Simulation summary

compound	symmetry	case	functional	remark	result
ordered Hf₀.₅Zr₀.₅O₂	Pc, monoclinic	H at an interstitial site complexed with F replacing O, at an O site coordinated by 1 Hf and 2 Zr (mean distance 2.11 Å), magnetic moment 1 μB in charge state +1 and 0 μB in charge state 0, metastable configuration in charge state +1	HSE06	one charge is never the lowest (negative U)	total mass-weighted distortion ΔQ (+1/0) 3.34 amu^½ Å; max. atomic displacement, +1/0 0.53 Å
tetragonal germanium(IV) oxide	-	Mn replacing Ge, net spin moment: 3 μB for charge 0, 4 μB for charge -1	DD-r2SCAN	-	total mass-weighted distortion ΔQ (0/-1) 1.30 amu^½ Å; max. atomic displacement, 0/-1 0.14 Å
monoclinic hafnium(IV) oxide	-	F replacing O complexed with Ba replacing Hf, 3-fold Hf-coordinated O site, mean distance 2.08 Å, total magnetic moment 0 μB for q = +1 and 1 μB for q = 0	HSE06	one charge is never the lowest (negative U)	total mass-weighted distortion ΔQ (+1/0) 4.88 amu^½ Å; max. atomic displacement, +1/0 0.47 Å
4H-SiC	P63mc	Mg on Si's site next to Mg on Si's site, on the hexagonal site of Si and the quasi-cubic site of Si, net spin 5 μB at charge +1 and 4 μB at charge 0, in a metastable form at charge 0	HSE06	the spin is unsure	total mass-weighted distortion ΔQ (+1/0) 0.70 amu^½ Å; max. atomic displacement, +1/0 0.06 Å
cubic gallium monoarsenide	-	missing As atom complexed with O replacing As, spin state with total moment 1 μB for defect charge +1 and 0 μB for defect charge 0, metastable form of the defect at charge +1	HSE06	one charge is never the lowest (negative U)	total mass-weighted distortion ΔQ (+1/0) 11.09 amu^½ Å; max. atomic displacement, +1/0 0.87 Å
diamond cubic elemental silicon	-	Pt at a substitutional site complexed with As at a substitutional site, net spin moment: 1 μB for charge 0, 2 μB for charge -1	r2SCAN	the spin is unsure; one charge would lose its carrier to a band	total mass-weighted distortion ΔQ (0/-1) 1.44 amu^½ Å; max. atomic displacement, 0/-1 0.08 Å
zinc-blende ZnSe	-	Ge replacing Zn, net spin moment: 0 μB for charge +2, 1 μB for charge +1	HSE06	-	total mass-weighted distortion ΔQ (+2/+1) 3.14 amu^½ Å; max. atomic displacement, +2/+1 0.15 Å
interstitial O near the interface of amorphous HfO2 on amorphous In3GaZn2O8	-	5.1 Å into the amorphous HfO2 from interface 1, bonded to 3 Hf + 1 O at charge +2, bonded to 3 Hf at charge -2	HSE06	one site in one model; one charge is only metastable; the glass itself may hold the carrier; the defect moves or rebonds away from this site; a charge may be bound only by the small cell; this method missed its lab check; includes rebonding	mass-weighted distortion ΔQ (+2/+1) 5.9 amu^½ Å
rutile tin(IV) oxide	-	N replacing O, spin state with total moment 1 μB for defect charge +4 and 2 μB for defect charge +3, metastable form of the defect at charge +3	r2SCAN	it has rearranged away from the named sites; the same atoms are lower as another defect; one charge is never the lowest (negative U)	total mass-weighted distortion ΔQ (+4/+3) 2.22 amu^½ Å; max. atomic displacement, +4/+3 0.12 Å
α-Al2O3	R-3c	C on O's site, net spin 0 μB at charge +2 and 1 μB at charge +1	HISS	it has rearranged away from the named sites; one charge is never the lowest (negative U)	total mass-weighted distortion ΔQ (+2/+1) 3.48 amu^½ Å; max. atomic displacement, +2/+1 0.55 Å
wurtzite GaN	P63mc	Li on Ga's site next to Zn on Ga's site, net spin 2 μB at charge +1 and 1 μB at charge 0	DD-r2SCAN	-	total mass-weighted distortion ΔQ (+1/0) 2.11 amu^½ Å; max. atomic displacement, +1/0 0.12 Å
wurtzite aluminium nitride	-	Re replacing Al, spin state with total moment 1 μB for defect charge -1 and 0 μB for defect charge -2, metastable form of the defect at charge -1	HISS	a lower electronic state was found	total mass-weighted distortion ΔQ (-1/-2) 3.15 amu^½ Å; max. atomic displacement, -1/-2 0.21 Å
bixbyite In2O3	Ia-3	As on O's site, net spin 0 μB at charge +5 and 1 μB at charge +4, in a metastable form at charge +5	DD-r2SCAN	it has rearranged away from the named sites; one charge is never the lowest (negative U); an unsure charge correction	total mass-weighted distortion ΔQ (+5/+4) 8.62 amu^½ Å; max. atomic displacement, +5/+4 1.17 Å
interstitial oxygen near the interface between amorphous HfO₂ and the underlying amorphous InGaZnO₄	-	in a-InGaZnO₄ 6.9 Å from interface 2, nearest neighbours 1 In + 1 O + 1 Zn when q = 0, 1 Ga + 3 Zn when q = -2	HSE06	one site in one model; a metastable level; the glass itself may hold the carrier; includes a wider rearrangement of the stack; this method missed its lab check; includes rebonding	mass-weighted distortion ΔQ (0/-1) 22.9 amu^½ Å
HfO₂/GaN(0001) interface with a nearby oxygen vacancy	-	depth 3.9 Å in a-HfO₂ from interface 2 with the N face (0001̄) of GaN, site with 4 Hf neighbours	HSE06	one site in one model; one charge is only metastable; the defect moves or rebonds away from this site; a lower structure may be missing; this method missed its lab check; includes rebonding	mass-weighted distortion ΔQ (+2/0) 12.9 amu^½ Å
V_O near the a-ZrO₂/a-SiO₂ interface	-	z = 4.7 Å into a-ZrO₂ (z = 0 at interface 2), bonding neighbors: 2 Zr	HSE06	one site in one model; the glass itself may hold the carrier; includes a wider rearrangement of the stack; not converged with the cell's size; an unsure charge correction; a lower structure may be missing; this method missed its lab check; includes rebonding	mass-weighted distortion ΔQ (+2/0) 26.0 amu^½ Å
β-gallium sesquioxide	-	missing Ga atom complexed with F replacing O, Ga site: 4-fold O coordination, mean distance 1.84 Å, O site: 3-fold Ga coordination, mean distance 1.91 Å, net moment 1 μB (q = -1) and 0 μB (q = -2), metastable geometry for q = -2	DD-r2SCAN	-	total mass-weighted distortion ΔQ (-1/-2) 2.49 amu^½ Å; max. atomic displacement, -1/-2 0.19 Å
As substituting for Ga near the interface of Al₂O₃ with the cation-terminated In₀.₅Ga₀.₅As(001) surface	-	0.6 Å deep in In₀.₅Ga₀.₅As, measured from interface 1 (upper cation-terminated (001) face of In₀.₅Ga₀.₅As against Al₂O₃), 2 As + 2 O neighbours	HSE06	one site in one model; not converged with the cell's size; this method missed its lab check; includes rebonding	mass-weighted distortion ΔQ (+2/0) 22.6 amu^½ Å
vacancy on an O site near the interface of SiO₂ with polar-face 4H-SiC (structure model 3)	-	5.2 Å into amorphous SiO₂ from interface 2 (C face, (0001̄), of 4H-SiC), site bonded to 2 Si	HSE06	one site in one model; a metastable level; this method missed its lab check; includes rebonding	mass-weighted distortion ΔQ (+1/0) 13.4 amu^½ Å
interstitial oxygen near the interface between amorphous HfO₂ and the underlying amorphous In₂O₃	-	3.4 Å from interface 2 in a-HfO₂, coordinated by 3 Hf and 1 O in the 0 charge state and by 3 Hf in the -2 charge state	HSE06	one site in one model; one charge is only metastable; its depth differs with its charge; this method missed its lab check; includes rebonding	mass-weighted distortion ΔQ (0/-2) 13.1 amu^½ Å
α-quartz silicon(IV) oxide	P3₂21, trigonal	Zr replacing Si complexed with Ga replacing Si, net spin moment: 1 μB for charge 0, 0 μB for charge -1	r2SCAN	the pair isn't bound at some charges	total mass-weighted distortion ΔQ (0/-1) 3.79 amu^½ Å; max. atomic displacement, 0/-1 0.41 Å
zinc-blende gallium(III) antimonide	-	Ti replacing Ga, net spin moment: 1 μB for charge 0, 2 μB for charge -1	HISS	-	total mass-weighted distortion ΔQ (0/-1) 1.60 amu^½ Å; max. atomic displacement, 0/-1 0.04 Å
interstitial oxygen near the interface between amorphous La₂O₃ and the underlying amorphous SiO₂	-	5.3 Å from interface 1 in a-La₂O₃, coordinated by 3 La and 1 O in the +2 charge state and by 4 La in the -2 charge state	HSE06	one site in one model; this method missed its lab check; includes rebonding	mass-weighted distortion ΔQ (+2/0) 25.5 amu^½ Å
rhombohedral perovskite lanthanum aluminium oxide	-	missing Al atom, spin state with total moment 2 μB for defect charge +1 and 1 μB for defect charge 0, metastable form of the defect at charge 0	DD-r2SCAN	the same atoms are lower as another defect	total mass-weighted distortion ΔQ (+1/0) 3.83 amu^½ Å; max. atomic displacement, +1/0 0.31 Å